First-principles data

PET-OMAD-S (machine-learned potential) gives hexagonal diamond silicon a lowest optical-branch frequency at the BZ center (negative for an imaginary mode) of 82.74 cm^-1.
DFT (PBE) predicts that α-cadmium diphosphide has a lowest optical-branch frequency at the BZ center (negative for an imaginary mode) of 56.25 cm^-1.
DFT (PBE) predicts that ScBN2 (R3m) has a lowest optical-branch frequency at the BZ center (negative for an imaginary mode) of 155.9 cm^-1.
r2SCAN meta-GGA predicts that tetragonal cuprous sulfide has a lowest optical-branch frequency at the BZ center (negative for an imaginary mode) of 51.33 cm^-1.